Computed values

compound  case  method  remark  result
amorphous Ga-Zn oxide (Ga:Zn = 5:1)  O vacancy (charge +1; the missing O was bonded to 2 Ga and 1 Zn; nearest metals Ga at 1.5 Å, Zn at 2.3 Å, Ga at 2.4 Å, Ga at 3.0 Å and Zn at 3.5 Å)  HSE06 on r²SCAN geometries  not checked against measurements; a learned potential made the glass; this form is never the stable one in HSE06  standard deviation of the whole ESR pattern from In, Ga and H hyperfine splittings 113.5 mT; standard deviation of the whole ESR pattern from In, Ga and H hyperfine splittings (without the nucleus that adds most) 2.6 mT; participation ratio of the spin (as a share of a cell of about 170 atoms) 0.022
amorphous Ga-Zn oxide (Ga:Zn = 1:2)  interstitial H (charge 0; with a neutral H atom or a hole on O)  LAK on r²SCAN geometries  not checked against measurements; a learned potential made the glass; such forms are almost never the stable ones; some sites aren't minima in HSE06; some sites ionize in HSE06  standard deviation of the whole ESR pattern from In, Ga and H hyperfine splittings (mean over 8 sites) 12.4 mT; standard deviation of the whole ESR pattern from In, Ga and H hyperfine splittings (lowest of 8 sites) 5.1 mT; standard deviation of the whole ESR pattern from In, Ga and H hyperfine splittings (highest of 8 sites) 18.1 mT; scatter (1σ) of the standard deviation of the whole ESR pattern from In, Ga and H hyperfine splittings (over 8 sites) 4.3 mT
non-crystalline Ga2O3  interstitial H (charge 0; as unbonded H; nearest metals Ga at 2.6 Å, Ga at 2.9 Å, Ga at 2.9 Å, Ga at 2.9 Å and Ga at 3.0 Å)  LAK on r²SCAN geometries  not checked against measurements; a learned potential made the glass; the structure isn't a minimum in HSE06; this form is never the stable one in HSE06  standard deviation of the whole ESR pattern from In, Ga and H hyperfine splittings 24.6 mT; standard deviation of the whole ESR pattern from In, Ga and H hyperfine splittings (without the nucleus that adds most) 2.1 mT; participation ratio of the spin (as a share of a cell of about 180 atoms) 0.013
a-In–Ga–Zn–O with cation ratio In:Ga:Zn = 2:1:3  O vacancy (charge +1; the missing O was bonded to 1 In, 1 Ga and 2 Zn; nearest metals Ga at 1.8 Å, Zn at 2.2 Å, Zn at 2.3 Å, In at 2.5 Å and Zn at 3.5 Å)  LAK on r²SCAN geometries  not checked against measurements; a learned potential made the glass; this form is never the stable one in HSE06  standard deviation of the whole ESR pattern from In, Ga and H hyperfine splittings 59.5 mT; standard deviation of the whole ESR pattern from In, Ga and H hyperfine splittings (without the nucleus that adds most) 7.2 mT; participation ratio of the spin (as a share of a cell of about 160 atoms) 0.053
amorphous In-Ga-Zn oxide (In:Ga:Zn = 3:1:1)  O vacancy (charge +1; the missing O was bonded to 2 In and 2 Zn; nearest metals Zn at 1.7 Å, In at 2.1 Å, Zn at 2.3 Å, In at 2.4 Å and In at 3.8 Å)  DFT-r2SCAN  not checked against measurements; a learned potential made the glass; it may ionize in a larger cell; this form is never the stable one in HSE06  standard deviation of the whole ESR pattern from In, Ga and H hyperfine splittings 250.8 mT; standard deviation of the whole ESR pattern from In, Ga and H hyperfine splittings (without the nucleus that adds most) 20.7 mT; participation ratio of the spin (as a share of a cell of about 170 atoms) 0.058
a-In–Ga–Zn–O with cation ratio In:Ga:Zn = 1:4:1  O vacancy (charge +1; the missing O was bonded to 3 Ga; nearest metals Ga at 1.7 Å, Ga at 2.0 Å, Ga at 2.1 Å, Ga at 2.8 Å and Ga at 3.4 Å)  HSE06 on r²SCAN geometries  not checked against measurements; a learned potential made the glass; this form is never the stable one in HSE06  standard deviation of the whole ESR pattern from In, Ga and H hyperfine splittings 83.4 mT; standard deviation of the whole ESR pattern from In, Ga and H hyperfine splittings (without the nucleus that adds most) 18.5 mT; participation ratio of the spin (as a share of a cell of about 170 atoms) 0.032
a-In–Ga–Zn–O with cation ratio In:Ga:Zn = 2:3:1  O vacancy (charge +1; the missing O was bonded to 1 In, 1 Ga and 1 Zn; nearest metals Ga at 1.7 Å, Zn at 2.0 Å, In at 2.1 Å, In at 3.2 Å and Zn at 3.5 Å)  HSE06 on r²SCAN geometries  not checked against measurements; a learned potential made the glass; this form is never the stable one in HSE06  standard deviation of the whole ESR pattern from In, Ga and H hyperfine splittings 588.6 mT; standard deviation of the whole ESR pattern from In, Ga and H hyperfine splittings (without the nucleus that adds most) 22.9 mT; participation ratio of the spin (as a share of a cell of about 170 atoms) 0.023
a-In–Ga–Zn–O with cation ratio In:Ga:Zn = 5:1:6  O vacancy (charge +1; the missing O was bonded to 1 In, 1 Ga and 2 Zn; nearest metals Ga at 1.9 Å, In at 2.0 Å, Zn at 2.0 Å, Zn at 2.8 Å and Zn at 2.9 Å)  LAK on r²SCAN geometries  not checked against measurements; a learned potential made the glass; it may ionize in a larger cell; this form is never the stable one in HSE06  standard deviation of the whole ESR pattern from In, Ga and H hyperfine splittings 238.6 mT; standard deviation of the whole ESR pattern from In, Ga and H hyperfine splittings (without the nucleus that adds most) 16.8 mT; participation ratio of the spin (as a share of a cell of about 160 atoms) 0.063
a-In-Ga-O (cation ratio In:Ga = 1:1)  interstitial H (charge 0; as H on metal; nearest metals In at 1.9 Å, Ga at 2.3 Å, In at 2.5 Å, Ga at 2.9 Å and In at 3.1 Å)  HSE06 on r²SCAN geometries  not checked against measurements; a learned potential made the glass; the structure isn't a minimum in HSE06; this form is never the stable one in HSE06  standard deviation of the whole ESR pattern from In, Ga and H hyperfine splittings 47.3 mT; standard deviation of the whole ESR pattern from In, Ga and H hyperfine splittings (without the nucleus that adds most) 20.3 mT; participation ratio of the spin (as a share of a cell of about 180 atoms) 0.026
a-In–Ga–Zn–O with cation ratio In:Ga:Zn = 1:2:1  O vacancy holding one H (charge 0; with one electron trapped on metals)  DFT-r2SCAN  not checked against measurements; a learned potential made the glass; such forms are almost never the stable ones; some sites may ionize in a larger cell  standard deviation of the whole ESR pattern from In, Ga and H hyperfine splittings (mean over 13 sites) 363.2 mT; standard deviation of the whole ESR pattern from In, Ga and H hyperfine splittings (lowest of 13 sites) 58.0 mT; standard deviation of the whole ESR pattern from In, Ga and H hyperfine splittings (highest of 13 sites) 832.0 mT; scatter (1σ) of the standard deviation of the whole ESR pattern from In, Ga and H hyperfine splittings (over 13 sites) 259.8 mT
a-In–Ga–Zn–O with cation ratio In:Ga:Zn = 4:1:1  O vacancy holding one H (charge 0; as H on metal; the missing O was bonded to 3 In and 1 Ga; nearest metals In at 2.1 Å, In at 2.4 Å, Ga at 2.6 Å, In at 3.0 Å and In at 3.0 Å)  HSE06 on r²SCAN geometries  not checked against measurements; a learned potential made the glass; this form is never the stable one in HSE06  standard deviation of the whole ESR pattern from In, Ga and H hyperfine splittings 82.7 mT; standard deviation of the whole ESR pattern from In, Ga and H hyperfine splittings (without the nucleus that adds most) 39.8 mT; participation ratio of the spin (as a share of a cell of about 170 atoms) 0.035
non-crystalline InGaZnO4  O vacancy holding one H (charge 0; as H on metal; the missing O was bonded to 2 In and 1 Ga; nearest metals Ga at 2.1 Å, Ga at 2.3 Å, In at 2.5 Å, In at 2.7 Å and In at 3.4 Å)  HSE06 on r²SCAN geometries  not checked against measurements; a learned potential made the glass; it may ionize in a larger cell; this form is never the stable one in HSE06  standard deviation of the whole ESR pattern from In, Ga and H hyperfine splittings 767.3 mT; standard deviation of the whole ESR pattern from In, Ga and H hyperfine splittings (without the nucleus that adds most) 28.5 mT; participation ratio of the spin (as a share of a cell of about 170 atoms) 0.024
a-In-Ga-O (cation ratio In:Ga = 1:2)  O vacancy (charge +1; the missing O was bonded to 2 In and 1 Ga; nearest metals Ga at 1.9 Å, In at 2.7 Å, Ga at 3.0 Å, Ga at 3.2 Å and In at 3.2 Å)  LAK on r²SCAN geometries  not checked against measurements; a learned potential made the glass; it may ionize in a larger cell; this form is never the stable one in HSE06  standard deviation of the whole ESR pattern from In, Ga and H hyperfine splittings 163.3 mT; standard deviation of the whole ESR pattern from In, Ga and H hyperfine splittings (without the nucleus that adds most) 19.1 mT; participation ratio of the spin (as a share of a cell of about 180 atoms) 0.021
a-In–Ga–Zn–O with cation ratio In:Ga:Zn = 1:3:6  O vacancy (charge +1; the missing O was bonded to 2 Ga and 2 Zn; nearest metals Ga at 1.9 Å, Zn at 2.4 Å, Zn at 2.4 Å, Ga at 2.7 Å and Ga at 3.5 Å)  HSE06 on r²SCAN geometries  not checked against measurements; a learned potential made the glass; this form is never the stable one in HSE06  standard deviation of the whole ESR pattern from In, Ga and H hyperfine splittings 101.4 mT; standard deviation of the whole ESR pattern from In, Ga and H hyperfine splittings (without the nucleus that adds most) 2.5 mT; participation ratio of the spin (as a share of a cell of about 150 atoms) 0.030
amorphous In-Ga-Zn oxide (In:Ga:Zn = 1:3:2)  O vacancy (charge +1; the missing O was bonded to 2 Ga and 1 Zn; nearest metals Ga at 1.8 Å, Ga at 1.8 Å, Zn at 2.1 Å, Ga at 2.9 Å and Zn at 3.5 Å)  LAK on r²SCAN geometries  not checked against measurements; a learned potential made the glass; this form is never the stable one in HSE06  standard deviation of the whole ESR pattern from In, Ga and H hyperfine splittings 42.8 mT; standard deviation of the whole ESR pattern from In, Ga and H hyperfine splittings (without the nucleus that adds most) 18.6 mT; participation ratio of the spin (as a share of a cell of about 170 atoms) 0.057
a-In-Zn-O (cation ratio In:Zn = 1:2)  O vacancy (charge +1; the missing O was bonded to 1 In and 3 Zn; nearest metals In at 2.2 Å, Zn at 2.4 Å, Zn at 2.5 Å, Zn at 2.6 Å and Zn at 3.3 Å)  LAK on r²SCAN geometries  not checked against measurements; a learned potential made the glass; the structure isn't a minimum in HSE06; it may ionize in a larger cell; this form is never the stable one in HSE06  standard deviation of the whole ESR pattern from In, Ga and H hyperfine splittings 377.9 mT; standard deviation of the whole ESR pattern from In, Ga and H hyperfine splittings (without the nucleus that adds most) 4.4 mT; participation ratio of the spin (as a share of a cell of about 160 atoms) 0.042
a-In–Ga–Zn–O with cation ratio In:Ga:Zn = 1:1:2  interstitial H (charge 0; as H on metal; nearest metals Zn at 1.7 Å, Zn at 2.3 Å, In at 2.7 Å, Ga at 2.7 Å and Zn at 3.0 Å)  DFT-r2SCAN  not checked against measurements; a learned potential made the glass; this form is never the stable one in HSE06  standard deviation of the whole ESR pattern from In, Ga and H hyperfine splittings 20.2 mT; standard deviation of the whole ESR pattern from In, Ga and H hyperfine splittings (without the nucleus that adds most) 9.4 mT; participation ratio of the spin (as a share of a cell of about 160 atoms) 0.032
a-In-Ga-O (cation ratio In:Ga = 1:5)  O vacancy (charge +1; the missing O was bonded to 3 Ga; nearest metals Ga at 1.7 Å, Ga at 1.8 Å, Ga at 2.3 Å, Ga at 2.7 Å and Ga at 3.4 Å)  DFT-r2SCAN  not checked against measurements; a learned potential made the glass; the structure isn't a minimum in HSE06; this form is never the stable one in HSE06  standard deviation of the whole ESR pattern from In, Ga and H hyperfine splittings 64.0 mT; standard deviation of the whole ESR pattern from In, Ga and H hyperfine splittings (without the nucleus that adds most) 31.1 mT; participation ratio of the spin (as a share of a cell of about 180 atoms) 0.045
amorphous Ga-Zn oxide (Ga:Zn = 2:1)  interstitial H (charge 0; as H on metal; nearest metals Zn at 1.7 Å, Ga at 1.9 Å, Ga at 2.6 Å, Zn at 2.8 Å and Ga at 3.4 Å)  DFT-r2SCAN  not checked against measurements; a learned potential made the glass; the structure isn't a minimum in HSE06; this form is never the stable one in HSE06  standard deviation of the whole ESR pattern from In, Ga and H hyperfine splittings 16.9 mT; standard deviation of the whole ESR pattern from In, Ga and H hyperfine splittings (without the nucleus that adds most) 5.5 mT; participation ratio of the spin (as a share of a cell of about 170 atoms) 0.043
amorphous Ga-Zn oxide (Ga:Zn = 1:5)  O vacancy (charge +1; the missing O was bonded to 2 Ga and 1 Zn; nearest metals Ga at 1.4 Å, Ga at 1.7 Å, Zn at 2.6 Å, Zn at 3.1 Å and Zn at 3.2 Å)  LAK on r²SCAN geometries  not checked against measurements; a learned potential made the glass; the structure isn't a minimum in HSE06; this form is never the stable one in HSE06  standard deviation of the whole ESR pattern from In, Ga and H hyperfine splittings 40.7 mT; standard deviation of the whole ESR pattern from In, Ga and H hyperfine splittings (without the nucleus that adds most) 25.5 mT; participation ratio of the spin (as a share of a cell of about 150 atoms) 0.060
amorphous In-Ga oxide (In:Ga = 2:1)  O vacancy (charge +1; the missing O was bonded to 2 In and 1 Ga; nearest metals In at 1.8 Å, In at 2.1 Å, Ga at 2.6 Å, Ga at 3.2 Å and Ga at 3.4 Å)  HSE06 on r²SCAN geometries  not checked against measurements; a learned potential made the glass; this form is never the stable one in HSE06  standard deviation of the whole ESR pattern from In, Ga and H hyperfine splittings 453.1 mT; standard deviation of the whole ESR pattern from In, Ga and H hyperfine splittings (without the nucleus that adds most) 50.7 mT; participation ratio of the spin (as a share of a cell of about 180 atoms) 0.030
a-In–Ga–Zn–O with cation ratio In:Ga:Zn = 1:1:4  O vacancy holding one H (charge 0; with one electron trapped on metals)  DFT-r2SCAN  not checked against measurements; a learned potential made the glass; such forms are almost never the stable ones; some sites may ionize in a larger cell  standard deviation of the whole ESR pattern from In, Ga and H hyperfine splittings (mean over 4 sites) 98.8 mT; standard deviation of the whole ESR pattern from In, Ga and H hyperfine splittings (lowest of 4 sites) 8.3 mT; standard deviation of the whole ESR pattern from In, Ga and H hyperfine splittings (highest of 4 sites) 261.9 mT; scatter (1σ) of the standard deviation of the whole ESR pattern from In, Ga and H hyperfine splittings (over 4 sites) 112.3 mT
a-In–Ga–Zn–O with cation ratio In:Ga:Zn = 3:1:2  O vacancy (charge +1)  DFT-r2SCAN  not checked against measurements; a learned potential made the glass; such forms are almost never the stable ones; most sites may ionize in a larger cell; some sites aren't minima in HSE06  standard deviation of the whole ESR pattern from In, Ga and H hyperfine splittings (mean over 17 sites) 226.9 mT; standard deviation of the whole ESR pattern from In, Ga and H hyperfine splittings (lowest of 17 sites) 24.2 mT; standard deviation of the whole ESR pattern from In, Ga and H hyperfine splittings (highest of 17 sites) 531.3 mT; scatter (1σ) of the standard deviation of the whole ESR pattern from In, Ga and H hyperfine splittings (over 17 sites) 158.7 mT
a-Ga-Zn-O (cation ratio Ga:Zn = 1:1)  interstitial H (charge 0; as H on metal; nearest metals Zn at 1.8 Å, Zn at 1.9 Å, Ga at 2.5 Å, Ga at 3.2 Å and Zn at 3.5 Å)  DFT-r2SCAN  not checked against measurements; a learned potential made the glass; the structure isn't a minimum in HSE06; this form is never the stable one in HSE06  standard deviation of the whole ESR pattern from In, Ga and H hyperfine splittings 14.6 mT; standard deviation of the whole ESR pattern from In, Ga and H hyperfine splittings (without the nucleus that adds most) 1.8 mT; participation ratio of the spin (as a share of a cell of about 160 atoms) 0.042
a-In-Zn-O (cation ratio In:Zn = 2:1)  O vacancy (charge +1; the missing O was bonded to 3 In; nearest metals In at 1.9 Å, In at 2.1 Å, In at 2.2 Å, Zn at 3.5 Å and Zn at 3.6 Å)  DFT-r2SCAN  not checked against measurements; a learned potential made the glass; the structure isn't a minimum in HSE06; it may ionize in a larger cell; this form is never the stable one in HSE06  standard deviation of the whole ESR pattern from In, Ga and H hyperfine splittings 214.2 mT; standard deviation of the whole ESR pattern from In, Ga and H hyperfine splittings (without the nucleus that adds most) 66.2 mT; participation ratio of the spin (as a share of a cell of about 170 atoms) 0.084